Simulation summary

Compound  Symmetry  Theory  Energy relative to the composition-weighted average of RuSi and RuGe in their P213 forms [meV/atom]
Ru4Si3Ge  R3  GGA-PBEsol  10.29